First-principles data

## wurtzite ZnO, Cu substituting for Zn, 1 × 10^20 defects per cm^3, each with charge +1 and 2 unpaired electrons, no phonon scattering by free carriers
HSE06 (partly with r²SCAN force constants) + T-matrix and Boltzmann transport results
remark: the same calculation in r2SCAN missed its lab check on dopants that give free carriers; the defect's scattering is probably a little low; leaves out scattering by the defect's spin or reorientation; the change in the bonds probably reaches beyond the atoms calculated; from a small supercell, whose images affect the defect strongly
mean phonon-defect scattering rate τ⁻¹ at a frequency of 1.5 THz: 10 ns⁻¹
mean phonon-defect scattering rate τ⁻¹ at a frequency of 2 THz: 36 ns⁻¹
mean phonon-defect scattering rate τ⁻¹ at a frequency of 3 THz: 30 ns⁻¹
mean phonon-defect scattering rate τ⁻¹ at a frequency of 4 THz: 29 ns⁻¹